DFT results

N substituting for C (next to 4 W) in W2TiSiC4 (P3m1) (1 in 16) was studied in vdW-DF-cx (remark: doubtful: the average over energy may be far from the value at the Fermi level itself, and can even change the other way), where its density of states N(E) averaged over approximately EF ± 0.4 eV equals 0.412 states/eV per atom. An Au-on-Cu substitution in Ag₂CuSnSe₄ (I4̄) (site fraction 1/4) was studied in DFT (LDA), where its density of states N(E) averaged over approximately EF ± 0.4 eV equals 0.526 states/eV per atom. Neutral interstitial As in Ga₃AlN₃As (Pm) (supercell size: 32 atoms) was studied in EV93, where its density of states N(E) averaged over approximately EF ± 0.4 eV equals 0.106 states/eV per atom. Within BEEF-vdW, YbPb (P4/mmm) (remark: doubtful) is found to have a density of states N(E) averaged over approximately EF ± 0.4 eV of 0.432 states/eV per atom. Within hybrid DFT (HSE06), neutral interstitial Sr in Sr₅AgO₆ (C2/m) (supercell size: 36 atoms) (remark: doubtful: a label or description may not fit the structure that was computed) is found to have a density of states N(E) averaged over approximately EF ± 0.4 eV of 0.171 states/eV per atom. Within DFT (r2SCAN), a neutral Cu vacancy (site 3 of 3) in YZr2Cu9 (R-3m) (36-atom cell) (remark: doubtful: the average over energy may be far from the value at the Fermi level itself, and can even change the other way) is found to have a density of states N(E) averaged over approximately EF ± 0.4 eV of 0.657 states/eV per atom. A Cl-on-S substitution in Nb₂W₂STe₇ (P3m1) (site fraction 1/4) was studied in OFR2, where its density of states N(E) averaged over approximately EF ± 0.4 eV equals 0.511 states/eV per atom. Within TASK, a neutral Pd vacancy in Y₂Pd₂Al (P4/mbm) (supercell size: 30 atoms) is found to have a density of states N(E) averaged over approximately EF ± 0.4 eV of 0.540 states/eV per atom. A Mo-on-Fe substitution in ScMnFe₄ (F4̄3m) (25% Mo doping) was studied in DFT (r2SCAN) (remark: doubtful), where its density of states N(E) averaged over approximately EF ± 0.4 eV equals 0.668 states/eV per atom, its spin polarization P close to the Fermi level equals -4.69 %, its net spin magnetic moment per cell equals 8.045 μ_B and its largest atomic spin magnetic moment equals 3.722 μ_B. An As-on-P substitution (6-fold site) in Mo₂P₃ (P6̄m2) (site fraction 1/21) was studied in DFT (PBEsol), where its density of states N(E) averaged over approximately EF ± 0.4 eV equals 0.222 states/eV per atom. Within HSE12s, SnPt₄Se₁₀ (P3̄m1) is found to have a density of states N(E) averaged over approximately EF ± 0.4 eV of 0.092 states/eV per atom. Within DFT (r2SCAN), Ta₂NbMoCo₁₂ (C2) is found to have a density of states N(E) averaged over approximately EF ± 0.4 eV of 0.844 states/eV per atom. Sr2IrGe (R3m) was studied in DFT (PBEsol), where its density of states N(E) averaged over approximately EF ± 0.4 eV equals 0.808 states/eV per atom, its Hill-averaged shear modulus GH equals 10.23 GPa, its modulus of elasticity (Hill average) equals 27.46 GPa, its C11 equals 80.66 GPa, its C12 equals 41.58 GPa and its C13 equals 8.09 GPa. A neutral interstitial H atom in TiPd₄Au₃ (I4/mmm) (supercell size: 32 atoms) was studied in r²SCAN+SOC, where its density of states N(E) averaged over approximately EF ± 0.4 eV equals 0.475 states/eV per atom. Within MS-B86bl, MgHf₂Zr₂N₅ (Cm) is found to have a density of states N(E) averaged over approximately EF ± 0.4 eV of 0.208 states/eV per atom. Within hybrid DFT (HSE06), a neutral P-on-Bi antisite in Ti₂PBi (P6₃/mmc) (supercell size: 32 atoms) is found to have a density of states N(E) averaged over approximately EF ± 0.4 eV of 0.396 states/eV per atom. WVS₄ (Pmma) was studied in rev-vdW-DF2, where its density of states N(E) averaged over approximately EF ± 0.4 eV equals 0.516 states/eV per atom. Within DFT (LDA), A15 V3Pd (Pm-3n) is found to have a density of states N(E) averaged over approximately EF ± 0.4 eV of 1.365 states/eV per atom. Within BEEF-vdW, an Al-on-Ga substitution in CrPt₆Ga (P4/mmm) (site fraction 1/4) is found to have a density of states N(E) averaged over approximately EF ± 0.4 eV of 0.944 states/eV per atom, a spin polarization P close to the Fermi level of 41.33 %, a net spin magnetic moment per cell of 10.88 μ_B and a largest atomic spin magnetic moment of 2.866 μ_B. A neutral Ni vacancy in Zr₂PdNiCu₂Ga₂ (P4̄m2) (supercell size: 32 atoms) was studied in DFT (PBEsol), where its density of states N(E) averaged over approximately EF ± 0.4 eV equals 0.453 states/eV per atom. A W-on-Ta substitution (site 2 of 2) in ZrTa₄C₅ (I4/mmm) (site fraction 1/20) was studied in HSEsol, where its density of states N(E) averaged over approximately EF ± 0.4 eV equals 0.245 states/eV per atom. Within hybrid DFT (HSE06), a Rh-on-Nb substitution in L10 NbIr (25% Rh doping) is found to have a density of states N(E) averaged over approximately EF ± 0.4 eV of 0.407 states/eV per atom. A Hf-on-Ta substitution (site 3 of 3) in Ta₅Mo₄ (P3̄m1) (site fraction 1/20) was studied in hybrid DFT (HSE06), where its density of states N(E) averaged over approximately EF ± 0.4 eV equals 0.700 states/eV per atom. A Bi-on-Sr substitution in distrontium cuprate (Immm) (site fraction 1/10) was studied in DFT (r2SCAN), where its density of states N(E) averaged over approximately EF ± 0.4 eV equals 0.179 states/eV per atom. Within DFT (PBEsol), a neutral interstitial H atom in Mg₃GaSn₄ (Pmmm) (supercell size: 32 atoms) is found to have a density of states N(E) averaged over approximately EF ± 0.4 eV of 0.431 states/eV per atom. Within DFT (PBEsol), a neutral As vacancy (site 2 of 2) in In₄NAs₃ (Amm2) (supercell size: 32 atoms) is found to have a density of states N(E) averaged over approximately EF ± 0.4 eV of 0.137 states/eV per atom. Within HISS, In substituting for Al in MoCuAl4 (I4/mmm) (1 in 16) is found to have a density of states N(E) averaged over approximately EF ± 0.4 eV of 0.138 states/eV per atom. Within DFT (PBEsol), a Ni-on-Co substitution (site 5 of 7) in CoCu (P3m1) (4.76% Ni doping) is found to have a density of states N(E) averaged over approximately EF ± 0.4 eV of 0.804 states/eV per atom, a spin polarization P close to the Fermi level of -50.65 %, a net spin magnetic moment per cell of 31.72 μ_B and a largest atomic spin magnetic moment of 1.622 μ_B. Mg substituting for Sc (site 2 of 3) in Sc5PtAu4 (P4/mmm) (1 in 20) was studied in SG4, where its density of states N(E) averaged over approximately EF ± 0.4 eV equals 0.766 states/eV per atom. MoIr2 (I41/amd) was studied in OFR2, where its density of states N(E) averaged over approximately EF ± 0.4 eV equals 0.727 states/eV per atom. Within optB88-vdW, a Pt-on-Ru substitution (next to 1 In, 7 Nb and 6 Ru) in Nb₃Ru₄In (R3̄m) (site fraction 1/16) is found to have a density of states N(E) averaged over approximately EF ± 0.4 eV of 0.825 states/eV per atom. Cd2Sn2SeS2Te (P4mm) was studied in DFT (r2SCAN), where its density of states N(E) averaged over approximately EF ± 0.4 eV equals 0.131 states/eV per atom and its Cd₂Sn₂Se₃Te–Cd₂Sn₂S₃Te mixing energy (P4mm endmembers as reference) equals 8.447 meV per atom.